Tl2As2HfS6 (P-3) was studied in DFT (PBE), where its bulk modulus equals 27 GPa.
As measured, Fe (Im-3m) has a bulk modulus of 168 GPa (α, 300 K). Within DFT (PBEsol), bcc Fe (Im-3m) is found to have a bulk modulus of 224 GPa.
intermetallic OsPb (P213) was studied in DFT (PBEsol), where its bulk modulus equals 160 GPa.
Within SevenNet-0 (machine-learned potential), intermetallic TiRhAl2 (I4/mmm) (remark: doubtful) is found to have a bulk modulus of 154 GPa.
Experiment gives Pd (fcc, Fm-3m) a bulk modulus of 195 GPa (0 K). Within PET-OMat-S (machine-learned potential), Pd (Fd-3m) is found to have a bulk modulus of 151 GPa.
Experiment gives Au (Fm-3m) a bulk modulus of 173.2 GPa (300 K). Within rVV10, Au is found to have a bulk modulus of 136 GPa.
Sn2SiGeO8 (Pmmn) was studied in MACE-MPA-0 (machine-learned potential), where its bulk modulus equals 192 GPa.
Within PET-OMat-S (machine-learned potential), HgZnSe2 (P63mc) is found to have a bulk modulus of 47 GPa.
Within PBE+D3(BJ), ReSSe (P63mc) is found to have a bulk modulus of 56 GPa.
magnesium zinc gallium oxide (MgZnGa4O8) (F-43m) (on the lattice of MgZnAl4O8) was studied in SevenNet-l3i5 (machine-learned potential), where its bulk modulus equals 260 GPa.
Experiment gives W (Im-3m) a bulk modulus of 324 GPa. W was studied in GFN1-xTB (tight binding), where its bulk modulus equals 283 GPa.
Co2Ni2SiGe (P3m1) was studied in PET-OMat-S (machine-learned potential), where its bulk modulus equals 198 GPa.
Within SevenNet-l3i5 (machine-learned potential), CsLaSb2O7 (P4/mmm) is found to have a bulk modulus of 72 GPa.
Within PET-OMat-S (machine-learned potential), IrPt2NiSi4 (Pm) is found to have a bulk modulus of 184 GPa.
Within PET-OMAD-S (machine-learned potential), lithium copper indium sulfide (LiCuIn2S4) (I-4) is found to have a bulk modulus of 54 GPa.
Within PET-OMat-S (machine-learned potential), intermetallic FeCoPtNi5 (P4/mmm) is found to have a bulk modulus of 181 GPa.
Within PET-MAD-S 1.6 (machine-learned potential), Ga3Sb2As (Imm2) is found to have a bulk modulus of 53 GPa.
Experiment gives unstrained GaAs (cubic, F-43m) a bulk modulus of 75 GPa. Within GFN1-xTB (tight binding), GaAs (Pa-3) (on the lattice of InAs) is found to have a bulk modulus of 37 GPa.
Within WC, cesium potassium hafnium fluoride (CsKHfF6) (P3m1) is found to have a bulk modulus of 28 GPa.
Ga4PAs2Sb (Amm2) was studied in GFN1-xTB (tight binding), where its bulk modulus equals 59 GPa.
copper gallium silicide (CuGaSi) (F-43m) was studied in DFT (PBE), where its bulk modulus equals 86 GPa.
Within MACE-MPA-0 (machine-learned potential), Co2OS (P3m1) (remark: doubtful: it relaxed to a cell whose proportions differ from the given one's by over 8%) is found to have a bulk modulus of 72 GPa.
barium titanium rhenium oxide (Ba2TiReO6) (Fm-3m) was studied in MACE-MPA-0 (machine-learned potential), where its bulk modulus equals 163 GPa.
CdMgSSe (Pmm2) was studied in DFT-LDA, where its bulk modulus equals 59 GPa.